Computed values

With DFT-HSE06, we obtain for (NF3)(BrF5) (Cm) a computed electronic band gap of 5.68 eV.
Calculations on Y2Cu2Al (Cmmm) with r²SCAN, from the Fermi surface yield a mean intraband plasma frequency of 4.21 eV.
Calculations on Sr2GaPb (Amm2) with DFT-r2SCAN yield a mass density of 5.55 g/cm3, a decomposition energy ΔE_d (compound minus competing phases) of 50 meV per atom and a cohesion energy of 2.94 eV/atom.
With DFT-r2SCAN, we obtain for RbCu3Cl4 (I222) a mass density of 3.49 g/cm3, a decomposition energy ΔE_d (compound minus competing phases) of 31 meV per atom and a cohesion energy of 3.20 eV/atom.
With DFT-r2SCAN, we obtain for lithium strontium germanate (I-42m) a mass density of 4.22 g/cm3, a decomposition energy ΔE_d (compound minus competing phases) of 6 meV per atom and a cohesion energy of 4.96 eV/atom.
Calculations on Y2Au2Cd (P4/mbm) with DFT-r2SCAN yield a magnetic moment of 0.00 μ_B/atom.
With r²SCAN+rVV10, we obtain for Na3SCl (P63mc) a formation energy per atom of -1.54 eV/atom.
Calculations on NaLi3I4 (Pca21) with r²SCAN+rVV10 yield a computed electronic band gap of 4.67 eV.
With DFT-r2SCAN, we obtain for AcIrB (Cmce) a formation energy per atom of -0.68 eV/atom.
Calculations on K6Zn2O5 (I-42m) with DFT-r2SCAN yield a mass density of 3.02 g/cm3, a decomposition energy ΔE_d (compound minus competing phases) of 111 meV per atom and a cohesion energy of 3.02 eV/atom.
With DFT-r2SCAN, we obtain for MgRh2Ge (Fm-3m) an electrical resistivity at 300 K of 9.6 micro-ohm cm.
Calculations on NbPSe (Immm) with r²SCAN+rVV10, for the best-conducting or the mean polarisation (remark: above a zero of ε1 at 0.71 eV that is too damped to count) yield an E_pl of the lowest plasmon mode (best-conducting or average polarization) of 20.93 eV.